First-principles data

A surface W atom (bonded to 10 W, and to O of the adsorbate; level with the adsorbate-free surface's top heavy atom; one of 3 alike) beside intact adsorbed HCOOH on bare W(110) (coverage 0.88 per nm²) was studied in PBEsol ΔSCF on r²SCAN+rVV10 geometries (remark: its lab check passed, but had no case like this), where its E_B(W 4f7/2) (E_F = 0, calibrated to one experimental line) equals 31.38 eV and its W 4f7/2 binding energy shift relative to the substrate peak equals -0.01 eV.